First-principles data

We ran r²SCAN with HSE06 band edges on a Ti<sub>2</sub>Pd<sub>3</sub>/Si (111) stack (remark: this method failed its lab check) and found that its electron barrier is 0.47 eV and its hole barrier is 0.65 eV.